1. zinc-blende GaSb (F-43m), P on Sb's site, neutral: PBEsol (partly with r2SCAN force constants) + T-matrix (remark: not checked against measurements; the host's gap nearly or wholly closes in this functional) ν_res, lowest resonant scattering frequency of phonons, sharp or broad, from phase shifts 2.4 THz
2. wurtzite aluminum nitride, Na_Al defect, charge +1, spin 3/2, about C3v symmetry, nucleus: Al with 4 N at 1.87 to 1.88 Å, 1.88 Å from the atom with the most spin, mean of 6 alike: HSE (remark: the isotropic part lacks core polarization) principal ²⁷Al hyperfine coupling of smallest magnitude -8.53 MHz, ²⁷Al principal hyperfine constant Aii (middle in magnitude) -9.41 MHz, aluminum-27 A-tensor principal value with the largest magnitude -9.53 MHz
3. N-terminated ε-TaN(101̄1) with Ta in place of one N atom 0.8 Å below the surface, relaxed Ta position: off-site: BEEF-vdW on rescaled rev-vdW-DF2 geometries (remark: the same calculation in rev-vdW-DF2 missed its lab check on pure metals; reference state: metastable, as a structure with a displaced host atom lies over 1 eV lower) energy change on moving the impurity to this site from an equivalent site 4.8 Å below the surface -6.99 eV
4. non-crystalline Ga₂O₃, Ga atom (bonded to 4 O at 1.82 to 1.89 Å) (the 4th highest in coupling of 4 such), pristine structure from quench run 8: LAK on r2SCAN geometries (remark: such values missed their lab check; a learned potential made the glass) ⁷¹Ga QCC (C_Q) -22.5 MHz
5. fluorinated w-ZnO(101̄0) (11.9 F/nm²), ligand transfer F* + Al(NMe2)3 → NMe2* + AlF(NMe2)2, which hands NMe2 to a top Zn atom (originally bonded to 4 F and 1 O), periodic surface cell, 1.34 nm² in area: rev-vdW-DF2//r2SCAN+rVV10 (remark: r2SCAN+rVV10 missed its lab check on barriers; a lower path may exist; a more strongly bound state lies off this path; its electronic state is in doubt; the surface is metastable, as it has a lower form) Ea,overall (largest rise from any state to a later one, incl. desorption) 1.36 eV
6. rutile tin dioxide (P4₂/mnm, No. 136), Hᵢ–Ga_Sn, charge +1, spin 1/2, about C1 symmetry, nucleus: Ga with 6 O at 1.88 to 2.25 Å, part of the defect, 2.25 Å from the atom with the most spin: PBEsol on HSE06 geometries (remark: the isotropic part lacks core polarization) ⁶⁹Ga isotropic hyperfine coupling -27.0 MHz, Ga-69 dipolar hyperfine constant A_dip (A∥ = A_iso + 2A_dip) 0.26 MHz
7. freestanding (101)-oriented ZrO₂ thin film 5 cation layers thick, cut from the ferroelectric orthorhombic Pca2_1 phase, polar axis [001], no adsorbates: r2SCAN+rVV10 (remark: not checked against measurements; it may have no barrier to the lower form; only metastable) E_vac(P+ face) − E_vac(P− face) -1.39 eV
8. F-terminated Si(100)-(2×1), one F per dimer atom, etch step (*Si)SiF3 + Br(g) → *Si• + SiBrF3(g) (Br• breaking the last Si-Si back bond; once the site has reacted with 2 F2), periodic surface cell, 1.18 nm² in area: transition-state theory on HSE06-D3(BJ)//r2SCAN+rVV10 with a ωB97M-V cluster correction (remark: r2SCAN+rVV10 missed its lab check on barriers; a barrierless path may exist; its electronic state is in doubt; semilocal DFT tends to lower or remove radicals' barriers) log10 of the rate constant (s⁻¹) from the adsorbed state at 25 °C 2.0, log10 of the rate constant (s⁻¹) from the adsorbed state at 250 °C 6.4
9. HCOO adsorbed on Rh(100), slab area 1.16 × 10⁻¹⁴ cm² per cell: rev-vdW-DF2 work function for an areal density of 0.9 adsorbates per nm² 5.12 eV, adsorbate Bader charge, averaged over the adlayer, at 0.9 adsorbates/nm² -0.53 e, work function for an areal density of 2.6 adsorbates per nm² 4.73 eV, adsorbate Bader charge, averaged over the adlayer, at 2.6 adsorbates/nm² -0.52 e, work function for an areal density of 4.3 adsorbates per nm² 4.41 eV, adsorbate Bader charge, averaged over the adlayer, at 4.3 adsorbates/nm² -0.52 e
10. 4H-silicon carbide, Si_C–Mg_Si, 4H polytype, charge -1, spin 1/2, on the quasi-cubic site of C and the quasi-cubic site of Si, about C3v symmetry, nucleus: C with 4 Si at 1.87 to 1.89 Å, 5.8 Å from the atom with the most spin, mean of 6 alike: DD-PBE0 on HSE06 geometries ¹³C isotropic hyperfine parameter a_iso 1.80 MHz, anisotropic ¹³C HFC A_aniso (A∥ = A_iso + 2A_aniso) 0.34 MHz, integrated spin magnetization in the atom's Voronoi volume 0.003 electrons
11. gaseous SiH3(iPr-amd), name: (N,N'-diisopropylacetamidinato)silane: binary-encounter-Bethe (BEB) theory on G0W0 levels//ωB97X-D3(BJ) (remark: not checked against measurements) ⟨σ_ion v⟩ for Maxwellian electrons at kT_e = 2 eV 8e-16 m³/s, ⟨σ_ion v⟩ for Maxwellian electrons at kT_e = 3 eV 6.3e-15 m³/s, ⟨σ_ion v⟩ for Maxwellian electrons at kT_e = 5 eV 4.1e-14 m³/s, ⟨σ_ion v⟩ for Maxwellian electrons at kT_e = 10 eV 2.2e-13 m³/s
12. SnS₂ under ZrSSe (Se-Zr-S from the bottom), AbC CaB-stacked bilayer, registry given bottom first, anions in caps, strained to a shared lattice constant a: HSE06-D3(BJ) on r2SCAN+rVV10 geometries (remark: not checked against measurements) potential step ΔV (upper minus lower vacuum) -42.2 mV
13. silicon carbodiimide nitride (Aea2, No. 41), Pb_C defect: HSE shortest Pb–N separation, defect charge -2 2.03 Å, distance of the Pb atom from the lattice site, charge -2 0.85 Å, shortest Pb–N separation, defect charge -3 2.06 Å, distance of the Pb atom from the lattice site, charge -3 0.98 Å
14. reaction intermediate for Ge–Si bond cleavage by NH₂O⁻ in the SiGe cluster model GeH₃-SiH₃ in aqueous solution, 3 further explicit waters, etchant at 1 mol/L, direct path with no adduct; at this point: with the bond broken and a new group on the center: ωB97M-V/SMD//B3LYP-D4 IAO net charge q(Ge) of the central atom 0.82 e, IAO charge q(Si) of the leaving atom -0.32 e, Wiberg bond index (WBI) for the new Ge-O bond 0.68
15. a-SiO₂ with 4.1 surface OH sites per nm², band of the Si-N stretch of N bonded to two C and Si (mixed with the skeletal bend at Si bonded to two C, N and O; skeletal bend at N bonded to two C and Si; one mode per cell) at the reacting site after the step O-H* + SiMe3(NC4H8) → O-SiMe2(NC4H8)* + CH4, computational cell 1.5 nm² in area: r2SCAN+rVV10 (remark: not checked against measurements; one small patch, and a learned potential made the glass; the product may have lower forms; less sure, as it couples to atoms that were held) out-of-plane IR intensity per cell 6.0 km/mol
16. hexagonal gallium nitride, Sc_Ga–Li_Ga, charge -1, spin 1/2, about C1 symmetry, nucleus: N with 3 Ga at 1.94 to 1.95 Å and 1 Li at 2.36 Å, with the most spin: r2SCAN on HSE06 geometries (remark: in a test radical the isotropic part was over 25% off the all-electron value) ¹⁴N isotropic hyperfine coupling constant 48.9 MHz, dipolar hyperfine coupling T of ¹⁴N (A∥ = A_iso + 2T) 33.2 MHz